DFT results

Calculations on the (010) surface of WTi2VC4 (C2/m) (4.5 Å film) with r2SCAN yield a mean distance to the nearest neighbour of 2.054 Å, a distance between the film's outermost nuclei of 3.142 Å and a shortest distance between two atoms of 2.007 Å.
With r2SCAN, we obtain for CoPd$_{2}$Ni$_{5}$(0 0 1) (#71) (15.0 Å thick film) a mean distance to the nearest neighbour of 2.454 Å, a distance between the film's outermost nuclei of 14.35 Å and a shortest distance between two atoms of 2.420 Å.
With r2SCAN, we obtain for Ba$_{2}$In$_{2}$Bi$_{2}$P(0 1 0) (#12) (8.6 Å thick film) a mean distance to the nearest neighbour of 2.835 Å, a distance between the film's outermost nuclei of 7.805 Å and a shortest distance between two atoms of 2.505 Å.
With PBEsol, we obtain for a (110) film of TiMnIrZn (≈8 Å thick, Ti → Ta substitution at the outermost Ti sites) a mean distance to the nearest neighbour of 2.512 Å, a height between the outermost atoms of 7.261 Å and a distance from a replaced site to the nearest atom of the rest of the film of 2.405 Å.
Calculations on BaPd$_{2}$Ge(10-10) (#166) (12.6 Å thick film) with r2SCAN yield a mean distance to the nearest neighbour of 2.693 Å, a distance between the film's outermost nuclei of 11.26 Å and a shortest distance between two atoms of 2.453 Å.
With r2SCAN, we obtain for Pb$_{3}$Sn$_{2}$SSe$_{4}$(1 0 0) (#139) (8.5 Å thick film) a mean distance to the nearest neighbour of 2.796 Å, a distance between the film's outermost nuclei of 7.480 Å and a shortest distance between two atoms of 2.737 Å.
With PBEsol, we obtain for a (001) film of AlSn$_{4}$ (≈13 Å thick, Sn → Pb substitution at the outermost Sn sites) a mean distance to the nearest neighbour of 2.871 Å, a height between the outermost atoms of 12.07 Å and a distance from a replaced site to the nearest atom of the rest of the film of 2.845 Å.
Calculations on AgBiSF$_{2}$(1 0 0) (#63) (3.8 Å thick film) with HSE06 yield a mean distance to the nearest neighbour of 2.250 Å, a distance between the film's outermost nuclei of 2.954 Å and a shortest distance between two atoms of 2.161 Å.